First-principles data

## promethium thulium chloride PmTmCl3 [C2/m]
r2SCAN+rVV10 results
distance to the next valence band: 0.16 eV